Computed values

crystal	symmetry	case	theory	remark	result
Mo((CH3)3CNH)N adsorbed on Mo/N-terminated β-Mo2N(001)	-	-	rev-vdW-DF2	-	q_Bader(ads) -0.74 e; ΔWF on adsorption, 1.08 nm² per adsorbate -0.40 eV; maximum harmonic vibrational wavenumber of the adsorbate 3247 1/cm
a-In–Ga–Zn–O with cation ratio In:Ga:Zn = 2:1:2	-	In atom (bonded to 6 O; to 5 O without the defect; 3.90 Å from the defect) at an O vacancy holding two H (charge 0; as two H on metals; the missing O was bonded to 2 In, 1 Ga and 1 Zn; nearest metals Zn at 1.9 Å, In at 2.2 Å, Ga at 2.3 Å, In at 2.6 Å and Zn at 3.1 Å)	r2SCAN meta-GGA	not checked against measurements; a learned potential made the glass; includes a lasting rearrangement of the glass; with the core hole its sign may differ	initial-state contribution to the In 1s binding energy shift from the average over In atoms in the defect-free film -0.23 eV; initial-state In 1s core-level shift (CLS) from the same atom's binding energy in the pristine structure -0.32 eV
diamond cubic elemental silicon	-	interstitial O atom, energetically preferred configuration in each charge state	HSE06 hybrid DFT	-	P_min (q = 0), lowest principal value of the elastic dipole tensor P_ij (P > 0 for expansion) 2.6 eV; intermediate principal elastic dipole component, charge 0 (sign convention: positive = expansive) 2.6 eV; highest principal component of the elastic dipole tensor, P_max (charge state 0, positive for expansion of the host) 17.9 eV
isolated He⁰–Tl⁰ atom pair	-	unrestricted formalism, lowest electronic state obtained	scalar-relativistic r²SCAN	-	⟨S^2⟩ at 0.35 Å separation 3.75; ⟨S^2⟩ at 0.4 Å separation 3.75; ⟨S^2⟩ at 0.45 Å separation 3.75; ⟨S^2⟩ at 0.5 Å separation 3.75; ⟨S^2⟩ at 0.6 Å separation 3.75; ⟨S^2⟩ at 0.7 Å separation 0.75
isolated He⁰–Cd⁰ atom pair	-	best candidate found for the electronic ground state	scalar-relativistic r²SCAN	-	highest occupied orbital eigenvalue ε_H at 1.3 Å -4.38 eV; highest occupied orbital eigenvalue ε_H at 1.4 Å -4.54 eV; highest occupied orbital eigenvalue ε_H at 1.5 Å -4.69 eV; highest occupied orbital eigenvalue ε_H at 1.6 Å -4.83 eV; highest occupied orbital eigenvalue ε_H at 1.8 Å -5.08 eV; highest occupied orbital eigenvalue ε_H at 2 Å -5.29 eV
bare copper(111)	-	TaCl5 adsorbed on a full inhibitor layer of butanethiol (bound by BuSH → C4H9S* + ½ H2; 6.1 per nm²), at a gas pressure of 10 Pa, in a 1.48 nm² simulation cell	transition-state theory on r²SCAN+rVV10	not checked against measurements; with estimated vibrations	log10 of the fractional coverage of physisorbed or chemisorbed intact molecules in equilibrium with the gas at 400 °C, not counting reactions -9.9
Nb₅Ga₄	P6₃/mcm, no. 193	r2SCAN lattice parameters and atomic positions	PBEsol + Boltzmann transport with a constant relaxation time	the same calculation in r2SCAN missed its lab check on Hall coefficients for a constant mean free path; the mean Hall coefficient's sign depends on the scattering that is assumed	low-field Hall coefficient R_0 for H ∥ a at T = 295 K 0.824 ×10⁻¹⁰ m³/C; ordinary weak-field Hall coefficient at 295 K with the field along the c axis (negative for electron-like carriers) -9.39 ×10⁻¹⁰ m³/C; ordinary ⟨R_H⟩ (295 K, B → 0, orientation average) -2.58 ×10⁻¹⁰ m³/C
a-In–Ga–Zn–O with cation ratio In:Ga:Zn = 3:1:1	-	O atom (bonded to 3 In; 2.06 Å from the defect) at an O vacancy holding two H (charge +2; as one H on metal and a hydroxyl; the missing O was bonded to 1 In and 3 Zn; nearest metals In at 2.0 Å, Zn at 2.1 Å, Zn at 2.3 Å, Zn at 2.8 Å and Zn at 3.1 Å)	r2SCAN meta-GGA	such values missed their lab check; a learned potential made the glass	oxygen-17 quadrupolar coupling C_Q 4.12 MHz; η_Q 0.72